Computed values

## monoclinic ZrO2 (space group P21/c), N on O's site next to N on O's site, charge +1, spin 1/2, on the O site with 3 Zr at a mean 2.09 Å and the O site with 3 Zr at a mean 2.09 Å, about C1 symmetry, nucleus: Zr with 6 O at 2.09 to 2.27 Å and 1 N at 2.22 Å, 3.03 Å from the atom with the most spin
r²SCAN on HSE06 geometries results
CQ(⁹¹Zr): -28.6 MHz
site spin magnetisation (Voronoi-cell integration): 0.039 electrons